When CaLaNb2O6 (R32) is calculated with MS-PBEl, the formation energy per atom is -2.73 eV per atom.
We ran DFT (PBEsol) on the cesium indium oxide CsInO2 (#166) and found that its second-order elastic constant C33 is 168.0 GPa, its second-order elastic constant C44 is 31.76 GPa, its ν_VRH is 0.294, its longitudinal wave speed cL in a polycrystal is 4.684 km/s, its isotropic aggregate VS is 2.528 km/s and its elastic Debye temperature θD is 328.4 K.